First-principles data

According to r²SCAN+U, orthorhombic MoTaO4 (space group Cmmm) has a net magnetic moment μ of 0.00 μB per atom.